{"compound": "orthorhombic Pb3MnBr8", "space_group": "C222, orthorhombic", "method": "r²SCAN+U+rVV10", "energy above hull (E_hull) [meV atom⁻¹]": 60, "density [g cm⁻³]": 5.19, "formation energy E_f calculated with spin–orbit coupling (SOC) [eV per atom]": -0.976}
{"compound": "triclinic C18H16CuNa2O16", "space_group": "P-1, triclinic", "method": "r²SCAN+rVV10", "modulus of rigidity (G) [GPa]": 12.8, "Young's modulus E [GPa]": 33.6, "Poisson ratio": 0.31, "density [g cm⁻³]": 2.03, "K [GPa]": 24.2, "universal anisotropy factor A_U": 5.1}
{"compound": "tetragonal K2BaPuF8", "space_group": "I-4m2, tetragonal", "method": "r²SCAN+U", "avg. Bader vol. (K) [Å³]": 18.7, "avg. Bader vol. (Ba) [Å³]": 24.2, "avg. Bader vol. (Pu) [Å³]": 15.5, "avg. Bader vol. (F) [Å³]": 15.6}
{"compound": "rhombohedral Rb3K3PuI8", "space_group": "R-3m, rhombohedral", "method": "r²SCAN+U", "net magnetic moment μ [Bohr magnetons per atom]": 0.40}
{"compound": "half-Heusler YNiSb", "method": "DFT-r2SCAN", "C11 [GPa]": 205, "C12 [GPa]": 44.8, "C44 [GPa]": 51.1}
{"compound": "hexagonal La6PdAl2", "space_group": "P-62m, hexagonal", "method": "DFT-r2SCAN", "resistivity–mean free path product along the worst axis [×10⁻¹⁶ Ω m²]": 49.4}
{"compound": "monoclinic Nb6O13", "space_group": "C2/m, monoclinic", "method": "DFT-r2SCAN", "C11 [GPa]": 256, "C12 [GPa]": 194, "C13 [GPa]": 88.3, "C22 [GPa]": 301, "C23 [GPa]": 91.9, "C33 [GPa]": 291}
{"compound": "orthorhombic NbVNiIr", "space_group": "Pmmm, orthorhombic", "method": "DFT-r2SCAN", "volume-specific absorption cross-section σ_abs/V of a small sphere in H₂O (400–700 nm) [μm²/μm³]": 9.6, "volume-specific absorption cross-section σ_abs/V of a small sphere in H₂O (700–1350 nm) [μm²/μm³]": 3.7}